When gaseous Bi(NMe2)⁻ (doublet, anion of: (dimethylamido)bismuth) is calculated with ωB97X-D3(BJ), the zero-point vibrational energy (ZPVE) is 2.186 eV.
When gaseous B(allyl)Me2 (name: (allyl)dimethylborane) is calculated with ωB97X-D3(BJ), the zero-point vibrational energy (ZPVE) is 4.020 eV.
We ran ωB97X-D3(BJ) on gaseous Ru(NMe2) (name: (dimethylamido)ruthenium) and found that its zero-point vibrational energy (ZPVE) is 2.205 eV.
When gaseous InHMe2⁻ (doublet, anion of: hydridodimethylindium) is calculated with ωB97X-D3(BJ), the zero-point vibrational energy (ZPVE) is 2.023 eV.
We ran ωB97X-D3(BJ) on gaseous MgF(OH)⁻ (doublet, anion of: fluoro(hydroxo)magnesium) and found that its zero-point vibrational energy (ZPVE) is 0.374 eV.
When gaseous V(NMe2)2⁻ (quintet, anion of: bis(dimethylamido)vanadium) is calculated with ωB97X-D3(BJ) (remark: a ground state's spin is unsure), the zero-point vibrational energy (ZPVE) is 4.353 eV.
When gaseous MoEtCl3⁺ (doublet, rearranged, cation of: trichloro(ethyl)molybdenum) is calculated with ωB97X-D3(BJ), the zero-point vibrational energy (ZPVE) is 1.887 eV.
When gaseous SrS⁻ (doublet, anion of: strontium monosulfide) is calculated with ωB97X-D3(BJ), the zero-point vibrational energy (ZPVE) is 0.024 eV and the harmonic wave number ν̃_harm is 381 cm⁻¹.